Simulation summary

1. clean Co(0001), ordered monolayer of the carboxylic acid C3H6O2 (R-COOH → RCOO* + ½ H2, R = ethyl), 4.76 molecules/nm², 1 per cell: optB88-vdW on rev-vdW-DF2 geometries (remark: not checked against measurements; uncertain by about 0.2 μB) spin moment change Δm_s of the FM slab on coating -0.1 μB per molecule